DFT results

low-density amorphous structure of InGaZnO4 at 4.75 grams per cubic centimetre, In atom (neighbours O at 2.02, 2.04, 2.10, 2.17 and 2.39 Å; nearest metal Zn at 2.95 Å; 4.6 Å from the defect) at interstitial H (charge 0; as H on metal; nearest metals In at 1.8 Å, Ga at 3.0 Å, Ga at 3.6 Å, Zn at 3.6 Å and Zn at 4.3 Å) / LAK on r²SCAN geometries (remark: a learned potential made the glass; the structure isn't a minimum in HSE06; this form is never the stable one in HSE06) / net s spin on the atom (in its PAW sphere) -0.003 electrons / net p spin on the atom (in its PAW sphere) 0.001 electrons / net d spin on the atom (in its PAW sphere) 0.003 electrons